Q: What does DFT (r2SCAN) give for BiLa$_{6}$SbO$_{6}$ [No. 8]?
A: The lattice constant a is 13.90 Å, the unit-cell parameter b is 4.143 Å, the cell length c is 12.38 Å, the crystal density is 6.696 g/cc, the mean nearest-neighbor separation is 2.500 Å and the lattice angle β of the conventional cell is 118.7 deg.

Task: estimate the r2SCAN+D3(BJ) result for C18H12N2O2 [C2] (at 4 GPa).
Answer: lattice constant a 14.28 Å, cell length c 4.954 Å, crystal density 1.723 g/cc, mean nearest-neighbor separation 1.159 Å, minimum first-shell distance around C 1.074 Å and longest C–neighbour distance in the first coordination sphere 1.449 Å

Q: What does DFT (r2SCAN) give for Ti2NbN3 [Immm] (-2% biaxial strain in the (010) plane)?
A: The lattice constant a is 2.971 Å, the unit-cell parameter b is 4.336 Å, the cell length c is 8.968 Å, the crystal density is 6.630 g/cc, the mean nearest-neighbor separation is 2.087 Å and the minimum first-shell distance around N is 2.066 Å.

Task: estimate the DFT (r2SCAN) result for Y4Ge3 [I-43d] (at 1.5 GPa).
Answer: lattice constant a 8.785 Å, crystal density 5.618 g/cc and mean nearest-neighbor separation 2.879 Å